DFT results

bare Mo(110), S atom (in C2H5S; bonded to C, and to 3 Mo of the surface) of the adsorbed product of the step EtSH → SEt* + H* (EtSH dissociates at a bond to H), coverage 0.89 per nm² / PBEsol ΔSCF on r²SCAN+rVV10 geometries (remark: not checked against measurements; the product may have lower forms) / core-level S 2p3/2 binding-energy shift (relative to S bonded to H and C in gaseous EtSH, after adding the adsorbate-free surface's work function) -1.62 eV
gas-phase dissociative electron attachment e⁻ + Hf(MeCp)Me(OMe) → Hf(MeCp)Me + OCH3⁻ / B2GP-PLYP-D3(BJ)//ωB97X-D3(BJ) (remark: not checked against measurements) / thermochemical threshold energy at 0 K 3.89 eV
Mo atom adsorbed on free-standing graphene containing a divacancy with 4 N-for-C substitutions around its edge, transition state for permeation through the layer / r²SCAN+rVV10 / distance from the sheet's mid-plane 0.00 Å / Bader charge of Mo 1.50 e / shortest Mo-N distance 2.00 Å / deformation energy of the sheet 0.96 eV
InGaZnO₄ (amorphous, low density, 5.53 g/cm³), In atom (neighbours O at 2.05, 2.07, 2.08, 2.15 and 2.44 Å; nearest metal Zn at 3.00 Å; 4.94 Å from the defect) at an O vacancy (charge +1; the missing O was bonded to 1 In, 1 Ga and 1 Zn; nearest metals Ga at 1.7 Å, Zn at 1.9 Å, In at 2.3 Å, Ga at 2.8 Å and Ga at 3.3 Å) / r2SCAN (remark: not checked against measurements; a learned potential made the glass; this method's Ga and In couplings were 30 to 70% too small in two measured radicals; the isotropic part lacks core polarization; this form is never the stable one in HSE06) / isotropic ¹¹⁵In hyperfine coupling 85.3 MHz / principal ¹¹⁵In hyperfine value (smallest in size) 80.4 MHz / principal ¹¹⁵In hyperfine value (middle in size) 80.9 MHz / principal ¹¹⁵In hyperfine value (largest in size) 94.5 MHz